Simulation summary

When Mg4RhPd2Au (R-3m) (-1% uniaxial strain along [0001]) is calculated with PET-MAD-S 1.6 (machine-learned potential) (remark: without LO-TO splitting), the highest Γ-point phonon frequency is 306 cm⁻¹.